DFT results

Compound & Space group & Case & Theory & γ_surf [J/m^2] \\
\hline
(0 0 1)-oriented delta′-Ti2N surface & I4_1/amd & Ti-terminated, with N beneath & r2SCAN & 2.06 \\
(1 0 0)-oriented Ba2HfTe2S2 surface & I4/mmm & Ba2HfTe2S2-terminated, with Ba2HfTe2S2 beneath & r2SCAN+rVV10 & 0.69 \\